{"formula": "La2HfIr4Ge3", "sg": "P-4m2", "xc": "r2SCAN", "resistivity times mean free path along worst axis [×10⁻¹⁶ Ω m²]": 38.2}
{"formula": "orthorhombic ZrP₂Se₇", "sg": "#70", "xc": "r²SCAN+rVV10", "electrons per atom (filled shells, Zr 4d)": 2.7, "band centre from the valence band top (filled shells, Zr 4d) [eV]": -2.61, "electrons per atom (filled shells, P 3p)": 3.0, "electrons per atom (filled shells, Se 4p)": 4.3, "band centre from the valence band top (filled shells, Se 4p) [eV]": -2.62}
{"formula": "CuFeCr4Se8", "sg": "F-43m", "xc": "r²SCAN + SOC", "orbital moments (spins along a, Cu) [μB]": 0.010, "orbital moments (spins along a, Fe) [μB]": 0.073, "orbital moments (spins along a, Cr) [μB]": -0.006}
{"formula": "tetragonal La₃Ni₂Ru", "sg": "#123", "xc": "r2SCAN", "states at the Fermi level per eV per atom of its element (La 5d)": 0.43, "states at the Fermi level per eV per atom of its element (La 4f)": 0.053, "states at the Fermi level per eV per atom of its element (Ni 3d)": 0.29, "states at the Fermi level per eV per atom of its element (Ru 4d)": 0.39}
{"formula": "Nb3P2", "sg": "Pnma", "xc": "r2SCAN", "states at the Fermi level per eV per atom of its element (Nb 4d)": 0.75, "states at the Fermi level per eV per atom of its element (P 3p)": 0.085}
{"formula": "hexagonal Y₃Rh₂AgIn₃", "sg": "#189", "xc": "r2SCAN", "mean Bader charge (Y) [e]": 1.66, "mean Bader charge (Rh) [e]": -1.62, "mean Bader charge (Ag) [e]": -0.91, "mean Bader charge (In) [e]": -0.28}
{"formula": "Na3AlH6", "sg": "P21/c", "xc": "r2SCAN", "electron mass (along b) [m_e]": 0.41, "electron mass (at 15° from the normal to the ab plane) [m_e]": 0.46, "electron mass (at 15° from a) [m_e]": 0.51}
{"formula": "La2YSn", "sg": "P4/mmm", "xc": "r2SCAN", "remark": "metallic, and in good metals electrons carry most of the heat", "electronic thermal conductivity by Wiedemann Franz at 300 K (PBEsol) [W/(m K)]": 9.4, "bulk over shear modulus": 1.64, "longitudinal sound speed [km/s]": 3.59, "transverse sound speed [km/s]": 2.08, "mean sound speed [km/s]": 2.31, "Debye temperature [K]": 220, "minimum lattice thermal conductivity [W/(m K)]": 0.44}
{"formula": "monoclinic Ba₅Zn₂(BO₃)₄F₂", "sg": "#15", "xc": "r2SCAN", "mean Bader charge (Ba) [e]": 1.65, "mean Bader charge (Zn) [e]": 1.33, "mean Bader charge (B) [e]": 2.39, "mean Bader charge (O) [e]": -1.56, "mean Bader charge (F) [e]": -0.85}
{"formula": "triclinic Ag₃Cu₃P₂S₈", "sg": "#1", "xc": "r2SCAN", "mean electron mass [m_e]": 0.27}
{"formula": "rhombohedral CoIrF₆", "sg": "#148", "xc": "r²SCAN+U shifted to the HSE06 gap", "refractive index at 589 nm (across c)": 1.99, "refractive index at 589 nm (along c)": 2.10}
{"formula": "MnSc2Se4", "sg": "C2/m", "xc": "r²SCAN shifted to the HSE06 gap", "refractive index at 589 nm (at 25° from a)": 3.23, "refractive index at 589 nm (along b)": 3.33, "refractive index at 589 nm (at 52° from c)": 3.51}
{"formula": "rhombohedral PdCuZn₆", "sg": "#166", "xc": "r2SCAN", "colour CIELAB (L*)": 81, "colour CIELAB (a*)": -2, "colour CIELAB (b*)": -2, "colour CIELAB (C*)": 3}
{"formula": "orthorhombic InB₃O₆", "sg": "#72", "xc": "r2SCAN", "elastic constant (C44) [GPa]": 66.0, "elastic constant (C55) [GPa]": 51.4, "elastic constant (C66) [GPa]": 32.3}
{"formula": "colquiriite-type LiCaGaF₆", "xc": "r2SCAN", "mean Bader charge (Li) [e]": 0.92, "mean Bader charge (Ca) [e]": 1.72, "mean Bader charge (Ga) [e]": 2.20, "mean Bader charge (F) [e]": -0.81}
{"formula": "NpIBr3", "sg": "Pmma", "xc": "r²SCAN+rVV10", "band centre from the valence band top (filled shells, Br 4p) [eV]": -2.48}